Simulation summary

monoclinic K2 Mg3 P4 Si1 (space group C2)
functional: HSE06
theoretical largest energy gap near the Fermi level: 2.034 eV
theoretical energy gap between occupied and unoccupied states: 2.034 eV

Mo2Rh2Pt5 (space group C2/m), (001) surface, 15.6 Å film
functional: HSE12s
average DOS within approximately ±0.2 eV of the Fermi level: 0.869 states/eV per atom

tetragonal As5 Sc1 Y4 (space group I4/m), Ca_Sc center, 1 in 4
functional: r²SCAN+SOC
remark: doubtful: it includes the strain energy of another functional's geometry
substitution energy E_sub: 0.62 eV

monoclinic Ba3 Pd2 Zn4 (space group C2/m), Ni_Zn center (next to 1 Pd and 2 Zn), 1 in 12
functional: HSE12s
average DOS within approximately ±0.4 eV of the Fermi level: 0.514 states/eV per atom